| compound | system | functional | remark | segregation energy ΔE_seg from a bulk Ru substitutional site (negative if bound) [eV] |
|---|---|---|---|---|
| W at the (11-23)[1-100] symmetric tilt grain boundary in hcp Ru | substituting for Ru 1.7 Å from the boundary plane, one solute atom per 0.83 nm² | r²SCAN | this method missed its lab check | -0.20 |